DFT results

r²SCAN+rVV10 predicts that (Mg, Ti)-codoped w-AlN with Mg on 16.7% and Ti on 16.7% of cation sites ((0001) epitaxial film, -3% biaxial strain, alloy modeled by one Al₃₂Mg₈Ti₈N₄₈ SQS) has an effective coordination number of Al of 3.9, a mean bond length of Al of 1.870 Å, an effective coordination number of Mg of 3.9, a mean bond length of Mg of 2.016 Å, an effective coordination number of Ti of 3.9 and a mean bond length of Ti of 1.899 Å.